Task: estimate the HSE06 with spin-orbit coupling result for rhombohedral perovskite CsGeI3.
Answer: minimum direct gap minus fundamental gap from HSE06 with spin-orbit coupling 0.01 eV and decrease in the HSE06 bandgap on including SOC 0.13 eV

Task: estimate the DFT (r2SCAN) result for TiNi2 in #139.
Answer: mass per unit volume 7.52 g/cc, atomization energy per atom 5.04 eV/atom and DOS at EF 0.78 per eV per atom

Task: estimate the DFT-PBE result for TaIr in #51.
Answer: calculated energy gap 0.0 eV

Task: estimate the r2SCAN+rVV10 result for BaLaAgS3 in #63.
Answer: volume 26 A^3/atom

Measurements on NaSbF6 (Fm-3m) find a formation enthalpy of -2060 kJ/mol, or -2.669 eV/atom (298 K).
Q: What does DFT-PBE give for NaSbF6 in #225?
A: The formation energy per atom is -2.5 eV/atom.

Task: estimate the GW (G₀W₀@r2SCAN) result for NaZrNSe in Pmmn.
Answer: calculated energy gap 2.5 eV

Task: estimate the r2SCAN linear response result for Cs2Fe2O3Se in #155 (transition: Néel).
Answer: paramagnetic Curie temperature θp from linear-response theory -1689 K, magnon bandwidth from linear-response theory 208 meV and spin-wave velocity (linear response) 71.8 km/s

Q: What does DFT (r2SCAN) give for ZnS2O7 in #5?
A: The formation energy per atom is -1.4 eV/atom.

Task: estimate the DFT (r2SCAN) result for Rb3LuF6 in P21/c.
Answer: volume 20 A^3/atom

Task: estimate the r2SCAN+U result for LiZnFeF6 in #113.
Answer: net spin moment 0.0 μ_B/atom

Task: estimate the r2SCAN+rVV10 result for Gd2CI2 in P-3m1.
Answer: mass per unit volume 6.96 g/cc, formation energy with respect to competing phases 50 meV atom⁻¹ and atomization energy per atom 4.97 eV/atom

Q: What does hybrid DFT (HSE06) give for KLa2NbO6 in C2/m?
A: The calculated minimum direct band gap is 5.27 eV.